DFT results

OH-terminated α-quartz SiO2(0001) (9.7 geminal silanols/nm²), etch step (*O)2Si(OH)2 + HF(g) → (*O)2SiF(OH) + H2O(g) (HF replacing OH), A = 1.44 nm² per surface cell | ωB97M-V//r2SCAN+rVV10 (remark: not checked against measurements) | binding energy of the reactant on the surface before reaction (negative if bound) -0.46 eV | energy of the separated products relative to the separated reactants 0.00 eV | most favorable ΔEr among the sites examined, with reactants and products both at infinite separation -0.09 eV | ΔE_rxn (separated reactants → adsorbed products, before desorption) -0.47 eV | E_des of the gaseous product 0.47 eV